Calculated properties

Task: estimate the PBE+D3(BJ) result for CdMgZn2Se4 (#111) (biaxial ε_∥ = +0.8%, (110) plane).
Answer: electron band mass 0.11 m_0

Q: What does PBE give for MnZrO3 (#161) (biaxial ε_∥ = -1%, (0001) plane) (remark: doubtful)?
A: The electron band mass is 1.88 m_0.